Computed values

We ran DFT (r2SCAN) on Cs<sub>4</sub>IrSi<sub>22</sub> (P4<sub>2</sub>/mmc, tetragonal) and found that its mass density is 3.86 g/cm³, its formation energy ΔE<sub>cp</sub> relative to the most competing phases is 86 meV per atom, its atomisation energy per atom is 4.20 eV/atom and its density of states at the Fermi level is 0.18 per eV per atom.
We ran r2SCAN+rVV10 on Ba<sub>4</sub>La<sub>3</sub>H<sub>17</sub> (R-3, rhombohedral) and found that its mass density is 4.38 g/cm³, its formation energy ΔE<sub>cp</sub> relative to the most competing phases is 27 meV per atom and its atomisation energy per atom is 3.21 eV/atom.
We ran DFT (r2SCAN) on CsBiO<sub>2</sub> (Pbcm, orthorhombic) and found that its mass density is 6.04 g/cm³, its formation energy ΔE<sub>cp</sub> relative to the most competing phases is 38 meV per atom and its atomisation energy per atom is 3.58 eV/atom.
When Cs2K2Mg3F10 (I4/mmm) is calculated with r2SCAN+rVV10, the mass density is 4.05 g/cm³, the formation energy ΔE<sub>cp</sub> relative to the most competing phases is 5 meV per atom and the atomisation energy per atom is 4.57 eV/atom.
We ran DFT (r2SCAN) on Rh<sub>4</sub>GeAs<sub>3</sub> (Pm, monoclinic) and found that its mass density is 9.54 g/cm³, its formation energy ΔE<sub>cp</sub> relative to the most competing phases is 7 meV per atom, its atomisation energy per atom is 4.84 eV/atom and its density of states at the Fermi level is 0.40 per eV per atom.
We ran r2SCAN+rVV10 on MgF<sub>2</sub> (magnesium difluoride) (P2/m, monoclinic) and found that its mass density is 3.10 g/cm³, its formation energy ΔE<sub>cp</sub> relative to the most competing phases is 106 meV per atom and its atomisation energy per atom is 4.96 eV/atom. In the lab, MgF2 (P42/mnm) shows a cohesive energy of 5.08 eV per atom. In the lab, MgF2 (sellaite, P42/mnm) shows a density of 3.148 g/cm³ (artificial material).
When Ge<sub>5</sub>Sb<sub>2</sub>Te<sub>5</sub> (P3m1, trigonal) is calculated with DFT (r2SCAN), the mass density is 5.97 g/cm³, the formation energy ΔE<sub>cp</sub> relative to the most competing phases is 60 meV per atom and the atomisation energy per atom is 3.01 eV/atom.
When V3As2O9 (P4bm) is calculated with r2SCAN+U, the mass density is 4.16 g/cm³ and the formation energy ΔE<sub>cp</sub> relative to the most competing phases is 30 meV per atom.